DFT results

compound & space group & case & method & result \\
\hline
Co2ZnSi & P4/mmm & wavelength: 555, thickness: 200 & PBEsol & yellowness b* 3; chroma C* 3; share of sunlight that a flat surface absorbs 44 %; transmittance of daylight through a film 200 nm thick 0.00 %; width of the hyperbolic range of photon energy 0.00 eV; contrast of the reflectance between polarisations at 555 nm 4 points \\
tetragonal BiIn$_4$Te$_3$ & I4/mmm & wavelength: 633, thickness: 10 & r2SCAN+rVV10 & yellowness b* -7; chroma C* 7; share of sunlight that a flat surface absorbs 40 %; transmittance of daylight through a film 10 nm thick 20 %; width of the hyperbolic range of photon energy 0.00 eV; contrast of the reflectance between polarisations at 633 nm 1 points \\
beta-niobium subnitride & P$\bar{3}$1m & wavelength: 747, thickness: 10 & r2SCAN+rVV10 & yellowness b* 2; chroma C* 2; share of sunlight that a flat surface absorbs 44 %; transmittance of daylight through a film 10 nm thick 18 %; width of the hyperbolic range of photon energy 0.00 eV; contrast of the reflectance between polarisations at 747 nm 13 points \\
orthorhombic ScTi$_4$N$_6$ & Cmcm & wavelength: 5000, thickness: 10 & r2SCAN & yellowness b* -8; chroma C* 8; share of sunlight that a flat surface absorbs 65 %; transmittance of daylight through a film 10 nm thick 56 %; width of the hyperbolic range of photon energy 0.36 eV; contrast of the reflectance between polarisations at 5000 nm 50 points \\